Computed values

Formula; Symmetry; Case; Method; Result
ordered PtS₀.₇₅Se₁.₂₅; P3m1, No. 156; +4.5% [0001]/[1-100] shear strain; rev-vdW-DF2; "mean NN distance 2.477 angstrom; shortest Se–neighbor distance in the first coordination shell 2.505 angstrom; distance from selenium to the furthest atom in its first coordination sphere 2.531 angstrom"
Ba₂ZnTeO₆; Fm-3m, No. 225; under biaxial strain of +2% in the (001) plane, other dimensions fixed; PBEsol; "mean NN distance 2.168 angstrom; shortest O–neighbor distance in the first coordination shell 1.964 angstrom; distance from oxygen to the furthest atom in its first coordination sphere 2.189 angstrom"
TaTi2SnSe8; P2/m; +3.38% shear strain between [100] and [010]; PBE+D3(BJ); "mean NN distance 2.576 angstrom; shortest Sn–neighbor distance in the first coordination shell 2.685 angstrom; distance from tin to the furthest atom in its first coordination sphere 2.727 angstrom"
TaN; P63/mmc; on the lattice of HfN; PBEsol; "mean NN distance 2.248 angstrom; average distance from the Ta site to its 6 nearest neighbors 2.248 angstrom"
PbPtS₄; P-3m1, No. 164; keeping the SnPtS₄ lattice; PBE+D3(BJ); "mean NN distance 2.526 angstrom; average distance from the Pb site to its 6 nearest neighbors 2.647 angstrom"
CsAgO; I4/mmm, No. 139; keeping the RbAgO lattice; PBE; "mean NN distance 2.357 angstrom; average distance from the Cs site to its 4 nearest neighbors 2.965 angstrom"
Au2PbP2; Cmcm; +1.5% biaxial strain in the (010) plane, other dimensions held; PBE; "mean NN distance 2.444 angstrom; shortest P–neighbor distance in the first coordination shell 2.260 angstrom; distance from phosphorus to the furthest atom in its first coordination sphere 2.381 angstrom"
ordered NiGe₀.₃₇₅Si₀.₆₂₅; Cm, No. 8; uniaxial strain ∥ [010]: -2.4%, transverse dimensions constant; PBEsol; "mean NN distance 2.274 angstrom; shortest Si–neighbor distance in the first coordination shell 2.252 angstrom; distance from silicon to the furthest atom in its first coordination sphere 2.701 angstrom"
MnIn2TiO6; P-6m2; -3% uniaxial strain along [11-20], other dimensions held; LDA; "mean NN distance 1.952 angstrom; shortest O–neighbor distance in the first coordination shell 1.881 angstrom; distance from oxygen to the furthest atom in its first coordination sphere 2.202 angstrom"
ordered Sc₀.₅Al₀.₅N; R-3m, No. 166; under biaxial strain of +2% in the (0001) plane, other dimensions fixed; LDA; "mean NN distance 2.135 angstrom; shortest N–neighbor distance in the first coordination shell 2.092 angstrom; distance from nitrogen to the furthest atom in its first coordination sphere 2.199 angstrom"
RuNiSnSi; Pmn2₁, No. 31; under biaxial strain of +2.4% in the (100) plane, other dimensions fixed; PBE; "mean NN distance 2.436 angstrom; shortest Ru–neighbor distance in the first coordination shell 2.385 angstrom; distance from ruthenium to the furthest atom in its first coordination sphere 2.435 angstrom"
ε-InSe; -; under biaxial strain of +3% in the (0001) plane, other dimensions fixed; PBE+D3(BJ); "mean NN distance 2.688 angstrom; shortest Se–neighbor distance in the first coordination shell 2.688 angstrom; distance from selenium to the furthest atom in its first coordination sphere 2.688 angstrom"
InScO₃; P6₃/mmc, No. 194; under biaxial strain of +1.5% in the (0001) plane, other dimensions fixed; PBEsol; "mean NN distance 2.097 angstrom; shortest Sc–neighbor distance in the first coordination shell 2.006 angstrom; distance from scandium to the furthest atom in its first coordination sphere 2.113 angstrom"
ScBN₂; P-6m2, No. 187; keeping the AlBN₂ lattice; rev-vdW-DF2; "mean NN distance 1.663 angstrom; average distance from the Sc site to its 3 nearest neighbors 1.663 angstrom"
TaSTe; P-6m2, No. 187; keeping the ReSTe lattice; PBE+D3(BJ); "mean NN distance 2.626 angstrom; average distance from the Ta site to its 6 nearest neighbors 2.626 angstrom"
MgPbZnS₃; P3m1, No. 156; keeping the MgCdZnS₃ lattice; PBEsol; "mean NN distance 2.547 angstrom; average distance from the Pb site to its 6 nearest neighbors 2.820 angstrom"